Computed values

Within PBEsol ΔSCF on r2SCAN+rVV10 geometries, a surface Ta atom (bonded to 10 Ta, and to C and O of the adsorbate; 0.1 Å above the adsorbate-free surface's top heavy atom) beside intact adsorbed HCOOH on clean (110) surface of tantalum (adsorbed at an areal density of 0.81/nm²) is found to have a core-level Ta 4f7/2 binding energy (from the Fermi level, calibrated to one measured line) of 22.13 eV and a core-level Ta 4f7/2 binding-energy shift (relative to the substrate's own line) of 0.56 eV.
A surface Ta atom (bonded to 5 N, and to N of the adsorbate; 0.6 Å below the adsorbate-free surface's top heavy atom) beside intact adsorbed HNMe2 on bare cubic TaN(100), distorted (coverage 0.65 per nm²) was studied in r2SCAN ΔSCF on r2SCAN+rVV10 geometries (remark: its lab check passed, but had no case like this; the thin slab distorts; the surface is metastable, as it has a lower form; the slab is probably too thin, so it may be 0.4 eV off; its calibration, in a metal, may not carry over), where its core-level Ta 4f7/2 binding energy (from the Fermi level, calibrated to one measured line) equals 23.92 eV.